First-principles data

Task: estimate the r2SCAN+D3(BJ) result for Sb2Se2Te (R3m) (+1.2% shear strain between [11-20] and [0001]).
Answer: strain energy 0.249 meV/atom and shear stress 0.231 GPa

Task: estimate the PET-OMat-S (machine-learned potential) result for ordered Ta0.5Nb0.5Co2Mo (P-4m2) (+1% biaxial strain in the (001) plane).
Answer: strain energy 1.425 meV/atom and average in-plane normal stress (+ tensile, − compressive) 1.717 GPa

Q: What does PET-OMat-S (machine-learned potential) give for Au3Cd (I4/mmm) (-1% uniaxial strain along [110])?
A: The strain energy is 0.359 meV/atom and the uniaxial stress (+ tensile, − compressive) is -0.624 GPa.

Q: What does PET-OMat-S (machine-learned potential) give for HgGa4As4S (R3m) (-2.4% biaxial strain in the (10-10) plane)?
A: The strain energy is 10.78 meV/atom and the average in-plane normal stress (+ tensile, − compressive) is -3.038 GPa.

Task: estimate the EAM (force field) result for FeAl (Pm-3m) (-0.8% biaxial strain in the (111) plane).
Answer: strain energy 1.031 meV/atom and average in-plane normal stress (+ tensile, − compressive) -1.570 GPa

Task: estimate the PET-MAD-S 1.6 (machine-learned potential) result for CsICl6 (R-3) (-3% biaxial strain in the (0001) plane).
Answer: strain energy 3.953 meV/atom and average in-plane normal stress (+ tensile, − compressive) -0.738 GPa

Q: What does r²SCAN give for Rb2AgBiBr6 (Fm-3m) (-2% uniaxial strain along [111])?
A: The strain energy is 0.868 meV/atom and the uniaxial stress (+ tensile, − compressive) is -0.376 GPa.

Q: What does SCC-DFTB (tight binding) give for 4H-Ag (-2% uniaxial strain along [0001]) (remark: doubtful: the k-mesh, or the interpolation on it, may be too coarse)?
A: The strain energy is 2.067 meV/atom and the uniaxial stress (+ tensile, − compressive) is -1.428 GPa.

Q: What does PBEsol give for ScPt2Ga7 (I4/mmm) (+2.4% biaxial strain in the (110) plane) (remark: doubtful)?
A: The strain energy is 8.635 meV/atom.

Task: estimate the SevenNet-0 (machine-learned potential) result for Ag3HfF7 (Cm) (+2.4% uniaxial strain along [100]).
Answer: strain energy 0.516 meV/atom and uniaxial stress (+ tensile, − compressive) 0.278 GPa

Task: estimate the PET-OMat-S (machine-learned potential) result for Ru7Co (Fm-3m) (-1.6% biaxial strain in the (001) plane).
Answer: strain energy 9.543 meV/atom and average in-plane normal stress (+ tensile, − compressive) -7.375 GPa

Task: estimate the PBEsol result for chalcopyrite AgGaSe2 (+0.75% shear strain between [110] and [001]).
Answer: strain energy 0.100 meV/atom and shear stress 0.180 GPa

Q: What does LDA give for ordered Hf0.5Zr0.5I2Cl (C2) (-2% biaxial strain in the (001) plane)?
A: The strain energy is 2.959 meV/atom and the average in-plane normal stress (+ tensile, − compressive) is -0.663 GPa.

Q: What does SevenNet-l3i5 (machine-learned potential) give for Ti6CoS2 (P-62m) (+3.6% shear strain between [0001] and [1-100])?
A: The strain energy is 3.456 meV/atom and the shear stress is 2.142 GPa.

Q: What does PET-OMat-S (machine-learned potential) give for Si2CN4 (Aea2) (-3% biaxial strain in the (010) plane)?
A: The strain energy is 14.44 meV/atom and the average in-plane normal stress (+ tensile, − compressive) is -5.699 GPa.

Q: What does PBEsol give for SrCF (C2/m) (-1.5% biaxial strain in the (001) plane)?
A: The strain energy is 2.775 meV/atom and the average in-plane normal stress (+ tensile, − compressive) is -1.572 GPa.